DFT results

FeCoB in Cm, no. 8, -1.6% strain applied along the [010] axis; PBEsol; density of states within about 0.4 eV of the Fermi level: 0.885 states/eV per atom; spin polarisation near the Fermi level: -27.23 %; largest spin moment on one atom: 1.909 μB; energy relative to the unstrained cell: 2.103 meV/atom; uniaxial stress, positive in tension: -4.958 GPa